rev-vdW-DF2 run on ordered ZrS0.5Se1.5 (space group Pmn21) (remark: doubtful: it includes the strain energy of another functional's geometry) finished: enthalpy of formation = -1.46 eV per atom
optB88-vdW run on Mn2Co3NiAu2N (space group Fmm2) (remark: doubtful: it includes the strain energy of another functional's geometry) finished: enthalpy of formation = -0.05 eV per atom
PET-OMat-S (machine-learned potential) run on InSn5 (space group Cmmm) (remark: doubtful: it relaxed to a cell whose proportions differ from the given one's by over 8%) finished: enthalpy of formation = 0.03 eV per atom
OFR2 run on RaCd2Sb2 (space group P-3m1) (remark: doubtful: it includes the strain energy of another functional's geometry) finished: enthalpy of formation = -0.57 eV per atom
DFT (PBEsol) run on CuAgAu2Ga4O8 (space group C2/m) finished: enthalpy of formation = -1.28 eV per atom
hybrid DFT (HSE06) run on CoNiCu2 (space group P-6m2) (remark: doubtful: it includes the strain energy of another functional's geometry) finished: enthalpy of formation = 0.07 eV per atom
DFT (PBEsol) run on Cr2Rh2C (space group R-3m) finished: enthalpy of formation = -0.16 eV per atom
PET-OMAD-S+D3(BJ) (machine-learned potential) run on Li4SrAs2 (space group R-3m) finished: enthalpy of formation = -0.92 eV per atom
DFT (r2SCAN) run on arsenopyrite-type RhP2 finished: enthalpy of formation = -0.74 eV per atom
hybrid DFT (HSE06) run on K2NiF4 (space group I4/mmm) (remark: not the ground state) finished: enthalpy of formation = -2.74 eV per atom
DFT (r2SCAN) run on ordered In0.6Al0.3Ga0.1P (space group Pm) finished: enthalpy of formation = -0.46 eV per atom
r²SCAN+rVV10 run on NbCoCuIn (space group F-43m) finished: enthalpy of formation = -0.02 eV per atom